Calculations on TiSnGe2Te2 (space group #99) with HSE06 (remark: without LO-TO splitting) yield a highest optical phonon frequency at Γ of 228 1/cm.

Calculations on Al4Ir5W (space group #123) with PET-OMAD-S (machine-learned potential) (remark: without LO-TO splitting) yield a highest optical phonon frequency at Γ of 419 1/cm.